DFT results

We ran PBEsol on a Mo_V center in hexagonal VNbTa2N4 (space group P-6m2) (1 in every 4 substituted) and found that its theoretical energy gap between occupied and unoccupied states is 0.000 eV. We ran AM05 on a neutral Sr_Ba center in monoclinic SrBa2B2O6 (space group C2/m) (33 atoms/cell) and found that its theoretical width of the largest electronic gap close to EF is 3.622 eV and its theoretical energy gap between occupied and unoccupied states is 3.622 eV. We ran r2SCAN+SOC on a Zn_Ag center in hexagonal Ag6Sr2Ba (space group P6/mmm) (1 in every 18 substituted) and found that its electronic DOS in a window of about ±0.4 eV centered on the Fermi energy is 0.419 states/eV per atom. We ran PET-MAD-S 1.6+D3(BJ) (machine-learned potential) on Hg4MgSe4Te (space group Imm2) and found that its average volume per atom is 30 Å³/atom. We ran r2SCAN on an In_Sn center (site 3 of 3) in orthorhombic Sn3Pb5S4Se4 (space group Pmm2) (1 in every 6 substituted) and found that its substitution energy E_sub is 0.0 eV. When the (10-11) surface of Pt4Ag (space group R-3m) (4.8 Å film) is calculated with PBEsol, the electronic DOS in a window of about ±0.2 eV centered on the Fermi energy is 1.315 states/eV per atom. We ran r2SCAN on an orthorhombic Mn6V5Ge(010) slab (space group Cmmm) (film thickness 12.0 Å) (remark: doubtful) and found that its electronic DOS in a window of about ±0.2 eV centered on the Fermi energy is 0.543 states/eV per atom, its spin polarization near the Fermi level is -1.58 % and its maximum local spin moment is 3.559 Bohr magnetons. We ran vdW-DF on an Y_La center in hexagonal Sn2In3IrLa3 (space group P-62m) (doped with 11.1% yttrium) and found that its electronic DOS in a window of about ±0.4 eV centered on the Fermi energy is 0.424 states/eV per atom. We ran PBEsol on a neutral N_i center in tetragonal MoTa (space group P4mm) (24 atoms/cell) and found that its electronic DOS in a window of about ±0.4 eV centered on the Fermi energy is 0.532 states/eV per atom. When a Hf_Zr center in cubic Al4NbZr (space group F-43m) (1 in every 4 substituted) is calculated with optB88-vdW, the electronic DOS in a window of about ±0.4 eV centered on the Fermi energy is 0.429 states/eV per atom. When a rhombohedral Al4PtRu3(11-20) slab (space group R-3m) (film thickness 10.5 Å) is calculated with PET-MAD-S 1.6 (machine-learned potential), the surface energy γ is 2.4 J m-2. When Ta substituting for W (site 2 of 3) in W3MoCrN5 (space group P3m1) (1 in 12) is calculated with r2SCAN, the a-axis lattice constant is 2.841 Å, the lattice parameter c is 14.04 Å, the mean dopant-site bond length (CN = 6) is 2.197 Å and the relative variation of the volume per atom is 0.336 %.